First-principles data

Task: estimate the HSE06 result for a substitutional thallium impurity at the cadmium site (site 1 of 3) in Cd2 Mg1 Se3 [C2/m] (on 1 of 12 sublattice sites) (remark: doubtful: the k-points may have missed a band edge, or a crossing of bands).
Answer: theoretical maximum gap around the Fermi energy 0.852 eV

Task: estimate the HSE06+D3 result for selenious anhydride [P212121].
Answer: theoretical maximum gap around the Fermi energy 4.789 eV and theoretical E_gap (HOMO-LUMO) 4.789 eV

Task: estimate the r2SCAN result for Ge substituting for Ga (site 2 of 2) in In2GaN3 [R3] (1 in 8).
Answer: theoretical maximum gap around the Fermi energy 0.389 eV and theoretical E_gap (HOMO-LUMO) 0.000 eV

When WO3 (hexagonal, P6/mmm) is measured, the optical gap is 3.17 eV (nanostructure, hydrothermal nanosheet film grown with 20% ethanol, UV-Vis Tauc plot).
Q: What does PBEsol give for a substitutional manganese impurity at the tungsten site in hexagonal tungstic oxide [P6/mmm] (Mn doping level: 11.1%) (remark: doubtful: the moment doesn't fit the electron count, so bands are partly filled on this k-mesh)?
A: The theoretical maximum gap around the Fermi energy is 0.287 eV and the theoretical E_gap (HOMO-LUMO) is 0.000 eV.

Q: What does HSE06 give for Au2 Ba1 S3 Se1 Si1 [P1]?
A: The theoretical maximum gap around the Fermi energy is 1.848 eV and the theoretical E_gap (HOMO-LUMO) is 1.848 eV.

Task: estimate the WC result for Cu2 Mg1 Se4 Si1 [Pmn21].
Answer: theoretical maximum gap around the Fermi energy 1.002 eV and theoretical E_gap (HOMO-LUMO) 1.002 eV

Task: estimate the r2SCAN result for ordered HgGe0.5Si0.5P2 [I-4].
Answer: theoretical maximum gap around the Fermi energy 0.991 eV and theoretical E_gap (HOMO-LUMO) 0.991 eV

Q: What does HSE03 give for ordered Ga0.625Al0.375P0.625As0.375 [Pm]?
A: The theoretical maximum gap around the Fermi energy is 0.997 eV and the theoretical E_gap (HOMO-LUMO) is 0.997 eV.

Task: estimate the HSE06 result for Cu substituting for Cd in Mg2CdZnS4 [I-42m] (1 in 4).
Answer: theoretical maximum gap around the Fermi energy 1.987 eV, theoretical E_gap (HOMO-LUMO) 1.365 eV, total spin magnetic moment of the cell 1 Bohr magnetons and largest local magnetic moment (spin contribution) 0.573 Bohr magnetons

Task: estimate the HSE06 result for a substitutional silver impurity at the bismuth site in bismuth oxyselenide [I4/mmm] (on 1 of 10 sublattice sites).
Answer: theoretical maximum gap around the Fermi energy 0.846 eV and theoretical E_gap (HOMO-LUMO) 0.538 eV

Task: estimate the DD-r2SCANH result for O6 Pd2 Zr1 [P-31m].
Answer: theoretical maximum gap around the Fermi energy 2.524 eV and theoretical E_gap (HOMO-LUMO) 2.524 eV

As measured, undoped ZnTiO3 (R-3) has a band gap of 3.1 eV.
Q: What does r2SCAN0 give for a substitutional carbon impurity at the oxygen site in ilmenite-type zinc metatitanate (on 1 of 24 sublattice sites)?
A: The theoretical maximum gap around the Fermi energy is 3.119 eV, the theoretical E_gap (HOMO-LUMO) is 3.119 eV, the total spin magnetic moment of the cell is 2 Bohr magnetons and the largest local magnetic moment (spin contribution) is 0.775 Bohr magnetons.